Formula	Space group	System	Method	Remark	Substitutional energy [eV]
tetragonal Ta2VO6	P42/mnm, tetragonal	substitutional W on the Ta site, 1 in every 8 substituted	r2SCAN+rVV10	not the ground state	3.5